Task: estimate the DFT (LDA) result for Mg2GeSiO6 (space group R3).
Answer: mean electron effective mass 0.41 m_e